## pristine tungsten (110) substrate, surface W atom (bonded to 2 H and 10 W; level with the adsorbate-free surface's top heavy atom) beside reacted PH3 (split into HP (on W) and 2 × H (on W)), adsorption density 0.88 nm⁻²
PBEsol ΔSCF on r2SCAN+rVV10 geometries results
remark: its lab check passed, but had no case like this; other products may be lower
E_B(W 4f7/2) (E_F = 0, calibrated to one experimental line): 31.28 eV
W 4f7/2 chemical shift referenced to the substrate's own W 4f7/2 line: -0.11 eV